Simulation summary

Task: estimate the r²SCAN+D4 result for a 2D form of BiSbTe3 (R3m, #160) (1 ML) (remark: doubtful: it includes the strain energy of another functional's geometry).
Answer: formation enthalpy -0.14 eV/atom

Task: estimate the r²SCAN result for RuIr3O8 (C2/m).
Answer: formation enthalpy -1.02 eV/atom

Q: What does optB88-vdW give for L12 TiPt3 (Pm-3m) (remark: doubtful: it includes the strain energy of another functional's geometry)?
A: The formation enthalpy is -0.87 eV/atom.

Task: estimate the PET-OMAD-S (machine-learned potential) result for AuCuSnBi (P3m1, #156).
Answer: formation enthalpy -0.06 eV/atom